DFT results

Task: estimate the r²SCAN result for Nb3V2Si3 (space group Cmcm) (no spin).
Answer: energy of formation -0.68 eV per atom

Task: estimate the r²SCAN+rVV10 result for a (100) slab of ThOSe (thorium oxyselenide) (space group #129).
Answer: ionisation energy by the slab's functional 4.39 eV and electron affinity by the slab's functional 3.22 eV